Computed values

Calculations on tetragonal AlNi3La2Si4 (P-4m2, tetragonal) with r2SCAN meta-GGA yield a theoretical E_g of 0.00 eV.

Calculations on trigonal ScGdCs2Se4 (P-3m1, trigonal) with r²SCAN+rVV10 yield a formation energy relative to the convex hull of 13 meV per atom, a cohesive energy per atom of 4.54 eV/atom and a density ρ of 5.32 g/cm3.